First-principles data

Calculations on NH3 adsorbed on bare Al(111) (coverage 0.91 per nm², intact) with r²SCAN+rVV10 (remark: some Bader basins are ill defined) yield an adsorbate charge state from Bader charge analysis (net charge, electron gain negative) of -0.06 e.
Calculations on HfI₄/RuO₂(110), clean surface (coverage 0.85 per nm², intact) with r²SCAN+rVV10 (remark: the slab's magnetism is unchecked; the slab's magnetism is probably much exaggerated; at best metastable, as a reacted form is lower in r2SCAN+rVV10) yield an adsorbate charge state from Bader charge analysis (net charge, electron gain negative) of 0.58 e, a Φ(with adsorbate) − Φ(without adsorbate) of 0.94 eV and an adsorbate spin magnetic moment from Hirshfeld partitioning (absolute value) of 0.05 μ_B.
Calculations on O₃ adsorbate on a fluorinated m-HfO₂(-111) slab, 18.3 F atoms/nm² (coverage 0.76 per nm², intact) with r²SCAN+rVV10 (remark: the surface is metastable, as it has a lower form) yield an adsorbate charge state from Bader charge analysis (net charge, electron gain negative) of 0.02 e and an adsorption-induced vacuum level shift of -0.37 eV.
With rev-vdW-DF2, we obtain for O atom adsorbed on Ru(10-15) at a C₂H₅ precoverage of 5.9 nm⁻² (1.35 nm² cell) (remark: the layer rearranges into a lower form than its reference; the search may have missed a lower arrangement of the layer) a sum of net atomic Bader charges over the adsorbate of -0.84 e, a change in surface work function after adsorption of 0.13 eV and a highest harmonic vibrational frequency of the adsorbate of 548 cm-1.